First-principles data

Within HSE06, Pt$_3$Sc$_2$Si$_2$ in Pbam (r2SCAN structure, axes c < a < b) is found to have a product of bulk resistivity and electron mean free path for current along a, with constant mean free path of 147 ×10⁻¹⁶ Ω m², a b-axis ρ₀λ figure of merit in the constant-mean-free-path approximation of 71.6 ×10⁻¹⁶ Ω m², a ρ₀λ product along c (constant mean free path approximation) of 48.2 ×10⁻¹⁶ Ω m² and a constant-mean-free-path ρλ (harmonic mean over the three principal axes) of 72.2 ×10⁻¹⁶ Ω m². Within HSE06, Au (r2SCAN structure) is found to have a ρλ at constant λ of 8.57 ×10⁻¹⁶ Ω m². Within PBEsol, NiTe in R$\bar{3}$m (r2SCAN structure) (remark: without dispersion, so weakly bound layers or chains may lie too far apart) is found to have a product of bulk resistivity and electron mean free path for current along a, with constant mean free path of 10.4 ×10⁻¹⁶ Ω m², a ρ₀λ product along c (constant mean free path approximation) of 14.7 ×10⁻¹⁶ Ω m² and a constant-mean-free-path ρλ (harmonic mean over the three principal axes) of 11.5 ×10⁻¹⁶ Ω m². GeLaRu in P4/nmm (r2SCAN structure) was studied in PBEsol, where its product of bulk resistivity and electron mean free path for current along a, with constant mean free path equals 17.8 ×10⁻¹⁶ Ω m², its ρ₀λ product along c (constant mean free path approximation) equals 13.2 ×10⁻¹⁶ Ω m² and its constant-mean-free-path ρλ (harmonic mean over the three principal axes) equals 15.9 ×10⁻¹⁶ Ω m². Heusler AlNi$_2$Zr (r2SCAN structure) was studied in HSE06 (remark: the lattice has imaginary phonons at 295 K in one or more functionals), where its ρλ at constant λ equals 9.97 ×10⁻¹⁶ Ω m². Within LAK, PdSb$_3$Zr$_2$ in P$\bar{4}$m2 (r2SCAN structure) is found to have a product of bulk resistivity and electron mean free path for current along a, with constant mean free path of 14.8 ×10⁻¹⁶ Ω m², a ρ₀λ product along c (constant mean free path approximation) of 80.0 ×10⁻¹⁶ Ω m² and a constant-mean-free-path ρλ (harmonic mean over the three principal axes) of 20.3 ×10⁻¹⁶ Ω m². Within LAK, D022 Ni$_3$V (r2SCAN structure) is found to have a product of bulk resistivity and electron mean free path for current along a, with constant mean free path of 13.0 ×10⁻¹⁶ Ω m², a ρ₀λ product along c (constant mean free path approximation) of 11.3 ×10⁻¹⁶ Ω m² and a constant-mean-free-path ρλ (harmonic mean over the three principal axes) of 12.4 ×10⁻¹⁶ Ω m². Within r2SCAN (VASP), fcc Ir in Fm-3m (remark: not checked against measurements) is found to have a ρλ at constant λ of 3.75 ×10⁻¹⁶ Ω m². Within HSE06, GeHfRh in Pnma (r2SCAN structure, axes b < a < c) is found to have a product of bulk resistivity and electron mean free path for current along a, with constant mean free path of 22.3 ×10⁻¹⁶ Ω m², a b-axis ρ₀λ figure of merit in the constant-mean-free-path approximation of 15.6 ×10⁻¹⁶ Ω m², a ρ₀λ product along c (constant mean free path approximation) of 14.3 ×10⁻¹⁶ Ω m² and a constant-mean-free-path ρλ (harmonic mean over the three principal axes) of 16.8 ×10⁻¹⁶ Ω m². Within LAK, LaNiC2 in Amm2 (r2SCAN structure, axes a < b < c) is found to have a product of bulk resistivity and electron mean free path for current along a, with constant mean free path of 11.7 ×10⁻¹⁶ Ω m², a b-axis ρ₀λ figure of merit in the constant-mean-free-path approximation of 18.7 ×10⁻¹⁶ Ω m², a ρ₀λ product along c (constant mean free path approximation) of 28.9 ×10⁻¹⁶ Ω m² and a constant-mean-free-path ρλ (harmonic mean over the three principal axes) of 17.2 ×10⁻¹⁶ Ω m². Within r2SCAN + spin-orbit coupling, Hg$_7$K$_2$ in P$\bar{3}$m1 (r2SCAN structure) is found to have a product of bulk resistivity and electron mean free path for current along a, with constant mean free path of 23.9 ×10⁻¹⁶ Ω m², a ρ₀λ product along c (constant mean free path approximation) of 24.5 ×10⁻¹⁶ Ω m² and a constant-mean-free-path ρλ (harmonic mean over the three principal axes) of 24.1 ×10⁻¹⁶ Ω m². D8m Mo$_5$Si$_3$ was studied in r²SCAN (remark: not checked against measurements), where its product of bulk resistivity and electron mean free path for current along a, with constant mean free path equals 15.2 ×10⁻¹⁶ Ω m², its ρ₀λ product along c (constant mean free path approximation) equals 17.7 ×10⁻¹⁶ Ω m² and its direction-averaged ρ₀λ product (constant mean free path approximation) equals 15.9 ×10⁻¹⁶ Ω m².